formula  case  functional  N↑ − N↓ in the atom's Voronoi cell [electrons]
low quartz (SiO₂)  substitutional Be impurity at the Si site, charge -1, spin 1/2, about C1 symmetry, nucleus: Si with 4 O at 1.61 Å, 4.25 Å from the atom with the most spin  r²SCAN on HSE06 geometries  0.001